Calculations on the (5 1 -2) surface of Ta3V7Si6 (Cm) with DFT-r2SCAN yield a surface energy of 2.63 J/m².
Calculations on TiGaAl2 (I4/mmm) with RPA on RPBE's orbitals, for r²SCAN's lowest face yield a surface energy by the RPA of 1.63 J/m².
Calculations on Ca3PbSe4 (R-3m) with DFT-HSE06 yield a volume of 27.1 Å³ per atom.
Calculations on Pd2Pt8Zn (C2/m) with DFT-r2SCAN yield a shear modulus of 68 GPa and a Young's modulus of 186 GPa.
Calculations on thallium magnesium trifluoride (P6_3/mmc) with DFT-r2SCAN yield a shear modulus of 34 GPa and a Young's modulus of 87 GPa.
With the study of doping limits (r²SCAN, against HSE06's band edges), we obtain for cadmium orthovanadate (Pmc2_1) a n-type doping limit below the conduction-band bottom of 0.71 eV and a p-type doping limit above the valence-band top of 2.43 eV.
With the study of a defect (r²SCAN+rVV10, against HSE06's band edges), we obtain for Br in an interstitial position (Br_i) in ordered Sb2Se1.5S1.5 (Pmc2_1) a defect's formation energy in mid-gap, under the growth that favours it of 1.43 eV and an interstitial's formation energy in mid-gap, from its element of 0.35 eV.
Calculations on the (121) surface of Sc2Ta3Ge4 (Pnma) with DFT-r2SCAN yield a work function of 4.40 eV.